First-principles data

When CrWB8 in P2/m, No. 10 (superlattice period 1 + 1) is calculated with MN12-SX, the N(E) within ~0.4 eV of EF is 0.083 states/eV per atom. When Hf4RuRh3 in Amm2, No. 38 is calculated with r²SCAN, the N(E) within ~0.4 eV of EF is 0.406 states/eV per atom. We ran HSE06 on ZrTiSi2O8 in I-4m2 (1 + 1 superlattice) and found that its mean atomic volume is 10 A^3/atom. When Hf4GaGe in P4/mbm (2 + 2 superlattice) is calculated with PBEsol (remark: doubtful), the N(E) within ~0.4 eV of EF is 0.747 states/eV per atom. When Zr8NiPtGa2 in P422, No. 89 is calculated with SevenNet-l3i5 (machine-learned potential), the formation energy from the elements is -0.5 eV/atom. When LiCa2CuO4 in P4/mmm, No. 123 is calculated with r²SCAN, the mean atomic volume is 11 A^3/atom. When Hf2CSe in R3m is calculated with r²SCAN, the formation energy from the elements is -1.3 eV/atom. We ran r²SCAN on CuAuAgIn in Pmm2, No. 25 (superlattice period 1 + 1) (remark: doubtful: it includes the strain energy of another functional's geometry) and found that its formation energy from the elements is 0.0 eV/atom. We ran rVV10 on a 2D sheet of Mn2Ga2Se5 (bilayer, one layer rotated by 180°, Se over deeper-lying Se) and found that its net magnetic moment μ is 1.0 μB/atom. We ran r²SCAN on MoCr5AlGa in Pmm2, No. 25 (superlattice period 1 + 1) and found that its mean nearest-neighbour (NN) distance of aluminum for a coordination number of 12 is 2.586 angstrom. We ran MACE-MPA-0 (machine-learned potential) on SrCaGe2N2 in P21/m, No. 11 (superlattice period 2 + 2) and found that its formation energy from the elements is -0.6 eV/atom. We ran MACE-MPA-0 (machine-learned potential) on Zr2Ti2IrCu in Pmm2, No. 25 (superlattice period 2 + 2) and found that its mean atomic volume is 18 A^3/atom. When AlGaSSe2 in Pmm2 (2 + 2 superlattice) is calculated with HSE06, the mean atomic volume is 28 A^3/atom. We ran PBEsol on MgPt2In in P4/mmm and found that its N(E) within ~0.4 eV of EF is 0.284 states/eV per atom. We ran rVV10 on a 2D sheet of Co2AsTe2 (two monolayers in the same orientation, tellurium above cobalt) and found that its calculated E_gap is 0.0 eV. When TaIrP in Pnma is calculated with r²SCAN, the a is 6.065 angstrom, the unit-cell edge length b is 3.953 angstrom, the c-axis lattice parameter is 7.212 angstrom, the density ρ is 15.53 g/cm^3, the average nearest-neighbor distance is 2.359 angstrom and the mean nearest-neighbour (NN) distance of iridium for a coordination number of 12 is 2.739 angstrom.